Simulation summary

| Formula | Symmetry | System | Theory | Energy relative to the unstrained cell [meV/atom] | Mean in-plane stress, positive in tension [GPa] |
|---|---|---|---|---|---|
| CdMg₂O₄Zn | #121 | +0.8% biaxial strain parallel to (001) | rev-vdW-DF2 | 0.382 | 0.613 |
| Be₃HgS₂Se₂ | #25 | -1.6% biaxial strain parallel to (001) | LAK | 3.848 | -2.054 |